DFT results

HSE06 hybrid DFT gives YMo3WCu3O12 (R-3) an enthalpy of mixing ΔH_mix from the Im-3 end members YW4Cu3O12 and YMo4Cu3O12 of -35.18 meV per atom.